Calculated properties

Task: estimate the r2SCAN result for wurtzite AlN with Mg on 16.7% of the cation sites and Ti on 16.7% of the cation sites ((0001) film at +3% biaxial strain, one quasi-random Al32Mg8Ti8N48 cell, uniform polarization reversal through the layered hexagonal structure) (remark: the same calculation in r2SCAN+rVV10 missed its lab check; real films switch at far lower fields).
Answer: Ec (intrinsic, max. path slope, forward) 10.5 MV/cm and homogeneous-switching coercive field from the path's steepest slope, backward 10.0 MV/cm

Q: What does HSE06 give for Sn on Ga's site near the interface of amorphous Al2O3 on β-Ga2O3(-201) (0.5 Å deep, β-Ga2O3 side of interface 1) (remark: one site in one model; one charge is only metastable; this method missed its lab check)?
A: The defect transition energy (+1/0) measured upward from the top of the β-Ga2O3 valence band is 4.58 eV, the defect transition energy (+1/-1) measured upward from the top of the β-Ga2O3 valence band is 4.48 eV and the defect transition energy (0/-1) measured upward from the top of the β-Ga2O3 valence band is 4.38 eV.

Q: What does rev-vdW-DF2 give for the band of the antisymmetric Si-O stretch of O bonded to two Si (one mode per cell) at the reacting site after the step O-H* + SiH3(NiPr2) → O-SiH3* + HNiPr2 on amorphous SiO2 surface with 4.1 OH groups per nm² (1.5 nm² supercell) (remark: not checked against measurements; one small patch, and a learned potential made the glass; the product may have lower forms)?
A: The out-of-plane IR intensity per cell is 120 km/mol.

Task: estimate the ωB97X-D3(BJ) result for an intermediate species formed as Pt(CH3O)F5 and CH3OH undergo gas-phase protonolysis to Pt(CH3O)2F4 and HF (triplet, whose only reacting bonds are the old Pt-F and the new H-F).
Answer: distance between the H and F atoms that become bonded in the reaction 0.99 Å and H–F Mayer BO (bond made in the reaction) 0.79

Task: estimate the rev-vdW-DF2 result for the band of the Si-H stretch of SiH bonded to two Cl and Ge (one mode per cell) at the reacting site after the step SiHCl3(g) → SiHCl2* + Cl* (at two bonded surface atoms (bare Ge and bare Ge)) on Si(110) surface with all other sites capped by H (1.3 nm² supercell) (remark: the product may have lower forms).
Answer: harm. freq. 2175 cm-1

Q: What does r2SCAN give for Mg at the Cu(111)/W(110) coincidence interface (A = 1.11 nm² per solute, coincidence lattice of 10:8 surface meshes, azimuthal rotation 5.3°, W strained by -0.3% and -2.3%) (remark: this method missed its lab check; an idealized interface, with no sites tried inside the W; the conductor would break within itself first)?
A: The Rice-Wang ΔW_sep per solute, solute retained on the cleaved Cu surface (< 0 embrittling) is -0.51 eV and the areal change in interface separation energy caused by the solute, solute left on the Cu surface is -0.07 J/m^2.

Q: What does PBEsol on HSE06 geometries give for a H–Zn defect pair (H(i)–Zn(Ga)) in cubic GaP (charge -1, spin 1/2, about Cs symmetry, nucleus: Ga with 4 P at 2.37 to 2.58 Å, with the most spin) (remark: this charge is never the stable one)?
A: The spin density integrated over the atom's Voronoi cell is 0.225 electrons.

Q: What does a mean-field microkinetic model on r2SCAN+rVV10//rev-vdW-DF2 (worse than guessing on published processes) give for thermal ALD of Ni on Ni(111) from Ni(Me-amd)2, then O3, then H2 (doses: 10 Pa for 2 s then 100 Pa for 10 s then 100 Pa for 10 s, with 5 s purges, Me-amd: N,N'-dimethylacetamidinate) (remark: this model missed its lab check; the model has no sink for the precursor's carbon, so any that stays limits growth; the window has gaps; near this end, the cycles swing, perhaps falsely, and their mean is taken)?
A: The ALD window start temperature (temperature scan 50 to 400 °C) is 150 °C.

Task: estimate the harmonic transition-state theory on RPBE//rev-vdW-DF2 result for *RhCl(PF3) → *Rh(PF3) + *Cl over Rh(100) (remark: a ligand is bound by another atom than usual).
Answer: log10 kb (s⁻¹ per site, unit coverages) at 300 °C 12.7

Task: estimate the HSE06 on r2SCAN geometries result for a Ga atom (bonded to 6 O; to 5 O without the defect; 3.91 Å from the defect) at an O vacancy (charge +2; the missing O was bonded to 4 Zn; nearest metals Zn at 2.3 Å, Zn at 2.5 Å, Zn at 2.7 Å, Zn at 2.7 Å and Ga at 3.3 Å) in non-crystalline Ga-Zn oxide of metal composition Ga:Zn = 1:1 (remark: such values missed their lab check; a learned potential made the glass).
Answer: ⁷¹Ga quadrupole coupling constant (C_Q) -28.1 MHz

Q: What does HSE06 give for Rh substituting for Hf in hafnium zirconium oxide HfZrO4 in P-1, no. 2 (ordered compound, μi set to the pure elements) (remark: a hybrid suits this metal reservoir poorly; not checked against measurements)?
A: The midgap formation energy is 9.07 eV, the preferred defect charge q with the electron chemical potential at mid-gap is -1 e, the charge-state +1 formation energy (EF at the VB maximum) is 9.08 eV, the charge-state 0 formation energy (EF at the VB maximum) is 10.02 eV, the charge-state -1 formation energy (EF at the VB maximum) is 11.79 eV and the charge-state -2 formation energy (EF at the VB maximum) is 15.85 eV.

Q: What does r2SCAN give for Ag at the symmetric [1-210] tilt grain boundary with (20-21) boundary plane in hcp Ru (Ru substitutional site, 1.3 Å off the boundary plane, 1 solute/0.72 nm²) (remark: this method missed its lab check)?
A: The energy of the segregated solute minus that of the solute on a substitutional site in bulk Ru is -0.55 eV.